{"compound": "ZrPtS₂Se₂", "system": "Cl_Se defect (next to 1 Pt and 2 Zr) in a sheet, 25% Cl", "method": "r2SCAN", "remark": "doubtful", "work function [eV]": 6.00}
{"compound": "NaLiTaNbO₆", "space_group": "R3", "method": "r2SCAN", "formation energy [eV/atom]": -2.81}
{"compound": "GeSi₅(1 0 0) surface", "space_group": "Imm2", "system": "7.8 Å film, hydrogen-capped", "method": "PBEsol", "ionization energy [eV]": 4.67}
{"compound": "cesium monoxide(11-20) surface", "space_group": "R-3m", "system": "8.5 Å film", "method": "PBE", "surface energy [J/m2]": 0.12}
{"compound": "HfZrC2", "space_group": "R-3m", "system": "(10-10) surface, 3.8 Å film", "method": "PBE", "electron affinity [eV]": 3.19}
{"compound": "CdInGaO₄", "space_group": "Imma", "system": "V_Cd (q = 0) defect, 28-atom cell, from the pure elements", "method": "PET-OMat-S (machine-learned potential)", "formation energy [eV]": 5.13}
{"compound": "wurtzite AlN", "space_group": "P63mc", "system": "(10-10) surface, 10.8 Å film", "method": "PBEsol", "surface energy [J/m2]": 2.31}
{"compound": "NbWS₃Se", "space_group": "P3m1", "method": "LDA", "remark": "doubtful", "density of states within about 0.4 eV of the Fermi level [states/eV per atom]": 0.379}